{"formula": "the reaction CHNH* → CNH* + H* on Si-terminated C49-TiSi2(021) (axes a < c < b)", "xc": "r²SCAN+rVV10//rev-vdW-DF2", "remark": "the same calculation in rev-vdW-DF2 missed its lab check", "energy barrier for the surface reaction from the adsorbed initial state [eV]": 0.71}